DFT results

Ti₃Mn₂Ru (space group No. 123) by r2SCAN -> field gradient Vzz (Mn) -0.07 ×10²¹ V/m², field gradient's asymmetry (Mn) 0.00, quadrupole coupling size (Mn) 0.544 MHz, highest NQR line (Mn) 0.163 MHz, field gradient Vzz (Ru) 0.49 ×10²¹ V/m², field gradient's asymmetry (Ru) 0.00
C₁₃H₁₁ClF₂N₂O₃ (space group No. 2) by r²SCAN+rVV10 -> field gradient Vzz (Cl) 34.4 ×10²¹ V/m², field gradient's asymmetry (Cl) 0.18, quadrupole coupling size (Cl) 68.0 MHz, highest NQR line (Cl) 34.2 MHz
C24H34O2S2 (space group P-1) by r²SCAN+rVV10 -> field gradient Vzz (O) -17.2 ×10²¹ V/m², field gradient's asymmetry (O) 0.17, quadrupole coupling size (O) 10.7 MHz, highest NQR line (O) 3.18 MHz, field gradient Vzz (S) 15.8 ×10²¹ V/m², field gradient's asymmetry (S) 0.53
Na₄CeSc₃Se₈ (space group No. 166) by r2SCAN -> field gradient Vzz (Sc) 0.54 ×10²¹ V/m², field gradient's asymmetry (Sc) 0.97, quadrupole coupling size (Sc) 2.90 MHz, highest NQR line (Sc) 0.558 MHz
Sc₃Co₂Si₇ (space group No. 65) by r2SCAN -> field gradient Vzz (Co) -0.48 ×10²¹ V/m², field gradient's asymmetry (Co) 0.70, quadrupole coupling size (Co) 4.83 MHz, highest NQR line (Co) 0.980 MHz
Ca₃Zn₂Sn₄ (space group No. 12) by r2SCAN -> field gradient Vzz (Zn) 1.31 ×10²¹ V/m², field gradient's asymmetry (Zn) 0.97, quadrupole coupling size (Zn) 3.86 MHz, highest NQR line (Zn) 1.03 MHz
Ca2AcBiO6 (space group R3) by r2SCAN -> field gradient Vzz (Bi) 1.76 ×10²¹ V/m², field gradient's asymmetry (Bi) 0.00, quadrupole coupling size (Bi) 18.0 MHz, highest NQR line (Bi) 3.00 MHz, field gradient Vzz (Ac) 23.6 ×10²¹ V/m², field gradient's asymmetry (Ac) 0.00
Sr₂MgWO₆ (space group No. 14) by r2SCAN -> field gradient Vzz (Sr) -2.55 ×10²¹ V/m², field gradient's asymmetry (Sr) 0.10, quadrupole coupling size (Sr) 18.8 MHz, highest NQR line (Sr) 3.13 MHz, field gradient Vzz (Mg) 0.092 ×10²¹ V/m², field gradient's asymmetry (Mg) 0.63
MgPd2Ga (space group Cmcm) by r2SCAN -> field gradient Vzz (Mg) -0.21 ×10²¹ V/m², field gradient's asymmetry (Mg) 1, quadrupole coupling size (Mg) 1.03 MHz, highest NQR line (Mg) 0.273 MHz, field gradient Vzz (Pd) 1.20 ×10²¹ V/m², field gradient's asymmetry (Pd) 0.39
La₂WN₄ (space group No. 70) by r2SCAN -> field gradient Vzz (La) -24.9 ×10²¹ V/m², field gradient's asymmetry (La) 0.50, quadrupole coupling size (La) 124 MHz, highest NQR line (La) 25.9 MHz, field gradient Vzz (W) -26.7 ×10²¹ V/m², field gradient's asymmetry (W) 0.78
NbVO₄ (space group No. 5) by r²SCAN+U -> field gradient Vzz (Nb) -4.92 ×10²¹ V/m², field gradient's asymmetry (Nb) 0.18, quadrupole coupling size (Nb) 38.1 MHz, highest NQR line (Nb) 6.33 MHz, field gradient Vzz (V) -5.89 ×10²¹ V/m², field gradient's asymmetry (V) 0.61
MnFe₂CuN (space group No. 123) by r2SCAN -> field gradient Vzz (Mn) -5.01 ×10²¹ V/m², field gradient's asymmetry (Mn) 0.00, quadrupole coupling size (Mn) 40.0 MHz, highest NQR line (Mn) 12.0 MHz, field gradient Vzz (Fe) -5.01 ×10²¹ V/m², field gradient's asymmetry (Fe) 0.25
TlAgSe (space group No. 62) by r2SCAN -> field gradient Vzz (Tl) 3.65 ×10²¹ V/m², field gradient's asymmetry (Tl) 0.35, field gradient Vzz (Ag) 6.64 ×10²¹ V/m², field gradient's asymmetry (Ag) 0.24, field gradient Vzz (Se) -7.08 ×10²¹ V/m², field gradient's asymmetry (Se) 0.00
Fe₃NiRh₂ (space group No. 65) by r2SCAN -> field gradient Vzz (Ni) -6.07 ×10²¹ V/m², field gradient's asymmetry (Ni) 0.04, quadrupole coupling size (Ni) 23.8 MHz, highest NQR line (Ni) 11.9 MHz
BaPdZn2 (space group Cmcm) by r2SCAN -> field gradient Vzz (Ba) -8.16 ×10²¹ V/m², field gradient's asymmetry (Ba) 0.77, quadrupole coupling size (Ba) 46.6 MHz, highest NQR line (Ba) 25.5 MHz, field gradient Vzz (Pd) 9.87 ×10²¹ V/m², field gradient's asymmetry (Pd) 0.53
Ti₂CuAu (space group No. 99) by r2SCAN -> field gradient Vzz (Cu) -2.78 ×10²¹ V/m², field gradient's asymmetry (Cu) 0.00, quadrupole coupling size (Cu) 14.8 MHz, highest NQR line (Cu) 7.38 MHz